DFT results

Formula & Space group & System & Theory & Remark & Result \\
\hline
K2NiF4-type Ca2SiO4 & I4/mmm & (100) surface, 8.9 Å film & HSE06 & - & computed band gap 3.64 eV \\
Mg6SSe5 & C2/m & (010) surface, 17.2 Å film & HSEsol & - & computed lowest direct band-gap energy E$_{dir}$ 1.992 eV \\
Ag$_{2}$HgSiS$_{2}$Se$_{2}$ & #5 & Te on the Se site, 1 in 8 & MACE-MPA-0 (machine-learned potential) & - & substitution energy 0.37 eV \\
CuGaCl$_{2}$I$_{2}$ & #1 & Se on the Cl site (site 1 of 2), 1 in 12 & HSE06 & - & substitution energy 1.84 eV \\
intermetallic La$_{2}$Pt$_{2}$In(100) slab & #127 & 11.8 Å film & r2SCAN & doubtful & mean density of states in a window of roughly ±0.2 eV centred on E$_{F}$ 0.600 states/eV per atom \\
TiPo & P63/mmc & (11-20) surface, 3.7 Å film & r2SCAN & - & average nearest-neighbour interatomic distance 2.891 Å; vertical distance between the film's topmost and bottommost nuclei 2.934 Å; minimum interatomic distance 2.891 Å \\
zirconium iron aluminum silicide (Zr$_{3}$FeAl$_{3}$Si$_{2}$) & #189 & - & HISS & - & computed band gap 0.00 eV \\
lutetium zirconium oxide (Lu$_{2}$ZrO$_{5}$) & - & (001) film, about 11 Å thick (on the ordered crystal's own axes), with Y for the outermost Lu & HSE12s+SOC & - & computed band gap 4.61 eV \\
intermetallic Mg$_{2}$Pd$_{3}$Zn(110) slab & #123 & 8.4 Å film & r2SCAN & - & work function 4.12 eV \\
intermetallic YTaAl & #129 & - & PBEsol & - & stiffness matrix element C33 140.3 GPa; stiffness matrix element C44 42.70 GPa; ν$_{H}$ 0.355 \\
iron germanide (Fe$_{3}$Ge) & #221 & Zr on the Fe site, 8.33% Zr & r2SCAN & - & mean density of states in a window of roughly ±0.4 eV centred on E$_{F}$ 0.481 states/eV per atom; spin polarisation near the Fermi level -22.11 %; net spin magnetic moment per cell 27.86 μ_B; highest spin magnetic moment among all atomic sites 2.769 μ_B \\
intermetallic ScZrIn(100) slab & #107 & 4.9 Å film & r2SCAN & - & average nearest-neighbour interatomic distance 3.000 Å; vertical distance between the film's topmost and bottommost nuclei 3.504 Å; minimum interatomic distance 2.809 Å \\
intermetallic BaIrRhGa$_{5}$ & #12 & - & MACE-MPA-0 (machine-learned potential) & - & volume per atom 20.5 Å³/atom \\
Sn$_{3}$S$_{5}$Se & #8 & - & HSE06+D3 & doubtful & harmonic mean of the directional hole effective masses 0.592 m_0 \\
CrCu3Se4 & P-43m & - & r2SCAN & - & mean density of states in a window of roughly ±0.4 eV centred on E$_{F}$ 0.396 states/eV per atom; spin polarisation near the Fermi level 56.56 %; highest spin magnetic moment among all atomic sites 1.843 μ_B \\
cadmium nickel oxide (CdNi$_{3}$O$_{4}$) & #223 & - & PBEsol & - & volume per atom 9.8 Å³/atom \\
intermetallic ScHfPd$_{6}$ & #123 & - & mBEEF & - & mean density of states in a window of roughly ±0.4 eV centred on E$_{F}$ 0.450 states/eV per atom \\
vanadium tantalum niobium carbide (VTa$_{2}$NbC$_{4}$) & #166 & (11$\bar{2}$0) surface, 4.6 Å film & r2SCAN & - & work function 4.10 eV \\
Zn$_{2}$AlNO$_{2}$ & #36 & Pb on the Al site, 1 in 6 & HSE06 & doubtful: it includes the strain energy of another functional's geometry & substitution energy 6.92 eV \\
Na$_{2}$Ga$_{2}$GeS$_{6}$ & #43 & neutral vacancy on the Ga sublattice, 44-atom cell & LDA & - & computed HOMO-LUMO gap 0.352 eV \\
ilmenite-type ZnGeO$_{3}$ & - & Sn on the Zn site, 1 in 8 & r2SCAN & - & substitution energy 3.09 eV \\
francium lithium mercury selenide (FrLiHgSe$_{2}$) & #119 & (100) surface, 6.6 Å film & PBEsol & - & average nearest-neighbour interatomic distance 2.737 Å; vertical distance between the film's topmost and bottommost nuclei 4.852 Å; minimum interatomic distance 2.419 Å \\
Hf2ZrS3Se3 & P31m & sheet, 1 layer & HSE06+D3 & doubtful & conduction band minimum below the vacuum level 4.92 eV \\
In5As3Sb2 & C2/m & - & MACE-MPA-0 (machine-learned potential) & - & lowest optical-branch frequency at the BZ center (negative for an imaginary mode) 22.39 cm⁻¹ \\
tantalum vanadium telluride (TaV$_{3}$Te$_{8}$) & #187 & - & rVV10 & - & mean density of states in a window of roughly ±0.4 eV centred on E$_{F}$ 0.662 states/eV per atom; spin polarisation near the Fermi level -5.77 %; highest spin magnetic moment among all atomic sites 1.043 μ_B \\
CdGeO$_{3}$(001) slab & #15 & 10.5 Å film & PBEsol & - & conduction band minimum below the vacuum level 5.26 eV \\
In$_{3}$SbTe$_{2}$ & #12 & Se on the Te site, 1 in 10 & r2SCAN & - & mean density of states in a window of roughly ±0.4 eV centred on E$_{F}$ 0.279 states/eV per atom \\
intermetallic ZrIrCuAl(110) slab & #216 & 4.4 Å film & MS1 & - & work function 3.76 eV \\
imiterite (Ag$_{2}$HgS$_{2}$) & - & (010) surface, 11.8 Å film & HSE06 & - & ionisation energy 6.00 eV \\
intermetallic NbW & - & (010) film, about 11 Å thick ({100} on the underlying cubic axes), with Mo for the outermost W & HSE06 & - & computed band gap 0.00 eV \\
gadolinium scandium oxide (GdScO$_{3}$) & #11 & (001) surface, 12.0 Å film & HSE12s & - & computed band gap 5.02 eV \\
Ag$_{6}$Ga$_{4}$Al$_{2}$Se$_{5}$S$_{7}$ & #1 & - & PET-OMat-S+D3(BJ) (machine-learned potential) & - & v$_{t}$ (polycrystal) 1.865 km/s; Debye characteristic temperature from elastic data 221.7 K \\